Calculated properties

Compound & Symmetry & Case & Functional & Remark & Result \\
\hline
Cu3Au & Pm-3m, cubic & superlattice intrinsic stacking fault (SISF) on (111), fault vector 1/3[-1-12], 3% tensile strain normal to the plane, including work against the constant stress & DFT-r2SCAN & rough & expansion normal to the fault 0.03 Å \\
the reaction HCl* → Cl* + H* on Rh(111) precovered with 7.0 Cl per nm² & - & 1.01 nm² cell & harmonic transition-state theory on rev-vdW-DF2 & this method missed its lab check on clean surfaces' barriers; any barrier to entering the layer is left out & log10 of the reaction probability per collision from the gas (300 °C, if the layer doesn't block it) -3.4 \\
Ru(0001), with a quarter layer of O in hcp hollows (2×2) & - & surface O atom (bonded to 2 Ru, and to C of the adsorbate; 0.6 Å above the adsorbate-free surface's top heavy atom) beside intact adsorbed benzaldehyde, coverage 0.99 per nm² & PBEsol ΔSCF on r2SCAN+rVV10 geometries & its lab check passed, but had no case like this; a bond of the surface opens & core-level O 1s binding energy (from the Fermi level, calibrated to one measured line) 530.75 eV \\
interstitial O in a non-crystalline In-Ga-Zn mixed oxide (In:Ga:Zn = 4:2:3 by moles of metal) & - & at a site where it rests at charge 0 as a peroxide ion, with O bonded to In at 2.12 Å, In at 2.20 Å, In at 2.55 Å, and O bonded to Zn at 1.94 Å, In at 2.18 Å, Ga at 2.23 Å & DFT-r2SCAN & a learned potential made the glass; not checked against measurements, and a related check on crystals missed; a single hole may be bound too weakly; one site in one model; includes a lasting rearrangement of the glass & effective correlation energy U -0.42 eV \\
gas-phase reaction MoCl5(AsH3) → MoCl5 + AsH3 & - & - & a collision-limit estimate on ωB97M-V//PBE0-D3(BJ) & not checked against measurements; at the collision or kT/h limit & log10 of an upper bound on the high-pressure rate constant in s⁻¹ (400 °C) 13.1 \\
HCl adsorbed on InP(100)-(2×2), ending in P dimers with one H each & - & coverage 0.72 per nm², intact & r2SCAN+rVV10 & - & shortest nonbonded distance from adsorbate H to surface P 2.21 Å; largest change in Cl-H bond length on adsorption 0.048 Å \\
H2SO4-promoted aqueous-phase hydrolysis of the Si-O linkage in the Si(OH)3-OSi(OH)3 cluster representing SiO2 & - & associative mechanism, 3 additional explicit waters, preformed etchant complex at 1 mol/L & PBE0-D3(BJ)/SMD//B3LYP-D4 & this method missed its lab check; in ωB97M-V/SMD it lies below a neighboring minimum, so is no barrier from that side & Gibbs energy of the first transition state relative to the separated reactants (Si-O forms, 25 °C) 55.0 kJ/mol \\
cleavage of the Si–N bond of the silicon nitride cluster model Si(NH2)2F-NHSiH3 by H3PO4 in aqueous solution & - & 6 additional explicit H₂O, etchant at 1 mol L⁻¹, associative reaction path & ωB97M-V/C-PCM//B3LYP-D4 & this method missed its lab check; probably overstates the barrier, as another protonated group would leave first; ωB97M-V's Si-N barriers are far below those from measured etch rates & Gibbs energy barrier at 25 °C (largest rise from the reactants or any minimum reached first) 38.8 kJ/mol; log10 of the Eyring rate per bond in s⁻¹ (25 °C, 1 mol/L of etchant) 6.0 \\
monoclinic (P21/c) HfO2 with La on 6.25% of the cation sites and Mo on 3.12% of the cation sites & - & stress-free, one quasi-random Hf29La2MoO64 cell & r2SCAN+rVV10 & not checked against measurements & calculated band gap (counting any defect levels) 2.12 eV \\
one Zr atom on free-standing pristine monolayer 1T-HfS2 & - & where it lands & r2SCAN+rVV10 & - & Bader charge of Zr 1.50 e; Hirshfeld moment of Zr 0.81 μB; net spin moment 2 μB; shortest Zr-S distance 2.42 Å; shortest Zr-Hf distance 3.18 Å \\
CF3 adsorbed at the bare (0001) face of α-Al2O3 & - & molecularly adsorbed at 0.73 per nm² & RPBE-D3//r2SCAN+rVV10 & not checked against measurements & adsorption energy (negative if bound) -0.22 eV \\
an O vacancy near the interface of amorphous Al2O3 on amorphous InGa3Zn2O8 & - & 2.6 Å into the amorphous InGa3Zn2O8 from interface 1, total charge 0, reaction: the O vacancy + H2 → 2 H on its cations & DFT-r2SCAN & one path at one site in one model; not checked against measurements & energy of the initial state relative to the neutral site alone and H2 in the gas 0.35 eV; energy of the transition state relative to the neutral site alone and H2 in the gas 1.40 eV; energy of the final state relative to the neutral site alone and H2 in the gas 0.24 eV \\
solution equilibrium [Bi(H2O)8]^3+ + C5H7O2^- <=> [Bi(C5H7O2)(H2O)6]^2+ + 2 H2O with water as the solvent & - & ligand, in any protonation state: acetylacetonate & LC-ωPBE-D3(BJ)/SMD//B3LYP-D4 with no outer waters & the same calculation in ωB97M-V/SMD missed its lab check; the method's mean absolute error on like measurements is 8.8 log units & log10 of the binding constant at 25 °C 19.1 \\
a free-standing (101) film of 5 cation layers cut from tetragonal (P42/nmc) HfO2 & - & indexed on a 3.6 × 3.6 × 5.2 Å cell, with 2 × (O replaced by 2 F) on each face per 45 Å² cell & r2SCAN+rVV10 & not checked against measurements; it may have no barrier to the lower form; only metastable & surface energy (mean of both faces, relative to the crystal and free HF and H2O at 0 K) -0.09 J/m2; energy relative to the bulk monoclinic (P21/c) phase and free HF and H2O at 0 K 104.1 meV per cation; energy change from the bare film (per O replaced by 2 F, taking up HF and giving off H2O, negative if favorable) -2.290 eV; energy above the lowest structure found for this film 20 meV per cation; magnitude of the difference between its faces' vacuum levels 0.02 eV; change in ionisation energy from the bare film (from the bulk band edge, mean of both faces) 1.53 eV \\
a free-standing (100) film of 8 cation layers cut from tetragonal (P42/nmc) ZrO2 & - & indexed on a 3.6 × 3.6 × 5.2 Å cell, with 1 HF taken up on each face per 37 Å² cell & r2SCAN+rVV10 & not checked against measurements & surface stress along the cell's 5.20 Å edge (positive if tensile) -1.34 N/m; surface stress perpendicular to the cell's 5.20 Å edge (positive if tensile) 2.95 N/m; magnitude of the shear surface stress along the cell's 5.20 Å edge 0.48 N/m \\
alpha-Ga2O3 & R-3c & interstitial Cu & DD-RSH-CAM & a further charge may be stable; a lower state may be missing; this method missed its lab check & highest stable charge 3 e; lowest stable charge 0.00 e \\
bare (0001) face of cobalt & - & WCl5 adsorbed, supercell area 0.84 nm², p_gas = 10 Pa & transition-state theory on optB88-vdW//r2SCAN+rVV10 & not checked against measurements; its electronic state is in doubt & log10 of the equilibrium fractional coverage by the intact molecule, ignoring reactions (250 °C) 0.0 \\
cyclo[CH2CH2CH2CHCH2CH2CHCH] adsorbed on θ-phase CuAl2(001) with Al termination & - & - & optB88-vdW//rev-vdW-DF2 & the same calculation in rev-vdW-DF2 missed its lab check & formation energy (against CH4(g) and H2(g)) 6.13 eV \\
splitting of Zr(OH)2F-OZr(OH)3 (ZrO2 model cluster) at the Zr–O bond by H2O2 (its O–O bond remaining unbroken) under aqueous conditions & - & 3 additional explicit H₂O, etchant at 1 mol L⁻¹, path starting with binding of the new group at the metal center & ωB97M-V/SMD//B3LYP-D4 & this method missed its lab check; includes the metal's uptake of water; the metal may hold too few waters; forms with a further bridge, which can be much lower, were left out & Gibbs energy of the reactant complex relative to the separated reactants (25 °C) -49.0 kJ/mol; Gibbs energy of the first intermediate relative to the separated reactants (with the bond whole and a new group other than water on the metal, 25 °C) -59.1 kJ/mol; Gibbs energy of the second transition state relative to the separated reactants (H transfer, 25 °C) -55.6 kJ/mol; Gibbs energy of the second intermediate relative to the separated reactants (with the bond whole and a new group other than water on the metal, 25 °C) -94.4 kJ/mol; Gibbs energy of the third transition state relative to the separated reactants (Zr-O breaks, 25 °C) -6.1 kJ/mol; Gibbs energy of the product complex relative to the separated reactants (25 °C) -56.6 kJ/mol \\
amorphous indium zinc oxide with an atomic In:Zn ratio of 1:3 & - & Zn atom (neighbours O at 2.02, 2.05, 2.06 and 2.24 Å; H at 1.76 Å; nearest metal Zn at 2.76 Å; 1.76 Å from the defect) at interstitial H (charge 0; as H on metal; nearest metals Zn at 1.7 Å, Zn at 1.8 Å, Zn at 2.5 Å, Zn at 2.8 Å and Zn at 2.8 Å) & HSE06 on r2SCAN geometries & a learned potential made the glass; the structure isn't a minimum in HSE06; this form is never the stable one in HSE06 & net s spin on the atom (in its PAW sphere) -0.008 electrons; net p spin on the atom (in its PAW sphere) 0.023 electrons; net d spin on the atom (in its PAW sphere) 0.044 electrons \\
InN & P63mc, hexagonal & I2-type BSF on (0001), in-plane biaxial strain of +2% (positive = tensile), periodic array with 51 Å spacing & HSE06 on r2SCAN geometries & not checked against measurements & calculated band gap narrowing 0.064 eV; valence band edge relative to the perfect crystal's 0.022 eV; conduction band edge relative to the perfect crystal's -0.042 eV; calculated band gap without the fault 0.573 eV \\
2H-WS2 & P63/mmc, hexagonal & argon interstitial & r2SCAN+rVV10 & - & distance from the Ar atom to its nearest neighbour, S (charge 0) 2.64 Å \\
uncovered Pt(111) substrate & - & one impact of a neutral 6.8 eV Xe atom, incidence angle 30° from the surface normal, impact parameters 0.83 and 1.94 Å to two top-layer Pt atoms, slab at 0 K, depth measured from the topmost host atom, positive inward & r2SCAN molecular dynamics & one trajectory, not a mean & gain in potential energy (at 348.4 fs) 1.42 eV; gain in potential energy (at 390.4 fs) 1.25 eV \\
amorphous SiO2 with 4.1 OH per nm² & - & tetrakis(ethylmethylamido)hafnium adsorbed on a full inhibitor layer of (dimethylamino)trimethylsilane (bound by SiMe3(NMe2) + H* → SiC3H9* + C2H7N; 2.8 per nm²), 1.45 nm² cell, gas at 10 Pa & transition-state theory on r2SCAN+rVV10 & not checked against measurements; one patch of a glass that a learned potential made; the slab has a lower form; with estimated vibrations & log10 of the equilibrium fractional coverage by the intact molecule, ignoring reactions (250 °C) -10.3 \\
Si dangling bond (backed by two N and one O) with P in place of the Si near the interface of SiO2 on Si3N4 & - & d_int = 0.7 Å (in a-Si3N4, from interface #2) & DFT-HSE06 & one site in one model; shallow levels aren't counted; the defect moves or rebonds away from this site & stable charge with the Fermi level at the VBM of amorphous Si3N4 2 e; stable charge with the Fermi level at the CBM of amorphous Si3N4 -2 e \\
interstitial O2 in an amorphous In–Ga–Zn oxide with atomic ratio In:Ga:Zn = 3:2:1 & - & cavity-adjacent position occupied in the 0 charge state by spin-triplet O2, both O atoms uncoordinated by metal & HISS & a learned potential made the glass; not checked against measurements, and a related check on crystals missed; one site in one model & effective correlation energy U 0.05 eV \\
bare Cu(111) & - & reaction HfI4 → HfI3* + I* at a full inhibitor layer of butanethiol (bound by BuSH → C4H9S* + ½ H2; 6.1 per nm²), less one molecule per cell,, 1.48 nm² cell & r2SCAN+rVV10 & not checked against measurements; includes a rearrangement of the surface; the inhibitors move aside, over an unknown barrier & reaction energy (from the separated reactants to the adsorbed products) -0.24 eV \\
interstitial O in amorphous In-Ga-O with an In/Ga atomic ratio of 1/1 & - & charge -1, with O bonded to Ga at 2.05 Å, In at 2.29 Å, Ga at 2.31 Å & DFT-r2SCAN & a learned potential made the glass & Bader charge of that O -0.84 e \\
bare Mo(110) & - & etch step CH3Cl(g) → CH3 (on 3 Mo) + Cl (on 3 Mo) (CH3Cl breaking its C-Cl bond), 1.12 nm² cell & r2SCAN+rVV10 & its electronic state is in doubt & Bader charge of the reacting Mo atom at the transition state 0.13 e; Bader charge of the reacting C atom at the transition state -0.03 e; Bader charge of the reacting Cl atom at the transition state -0.53 e \\
a 5-atom Mo cluster on monolayer MoTe2 & - & lowest form found, unreacted with the surface & rev-vdW-DF2 & the same calculation in r2SCAN+rVV10 missed its lab check & energy per atom relative to the bulk metal 2.81 eV; binding energy per atom against free atoms (positive if bound) 3.95 eV \\
the aqueous half-reaction [Fe(CN)(H2O)5]²⁺ + e⁻ ⇌ [Fe(CN)(H2O)5]⁺ & - & ligand, in any protonation state: cyanide & ωB97M-V/C-PCM//B3LYP-D4 with no outer waters and a literature proton hydration energy & the same calculation in ωB97M-V/SMD missed its lab check & standard reduction potential vs SHE 2.20 V \\
otherwise H-terminated Si(110) & - & reaction BH3(g) → BH2* + H* (dissociative adsorption) at two bonded surface atoms (bare Si and bare Si), cell cross-section 1.25 nm² parallel to the surface & RPBE//r2SCAN+rVV10 & r2SCAN+rVV10 missed its lab check on barriers; a higher saddle may lie on the way; the saddle covers only a later part of the step & activation barrier (from the start of the path) 0.03 eV; transition-state energy (relative to the separated reactants) -1.34 eV; reverse barrier 0.33 eV \\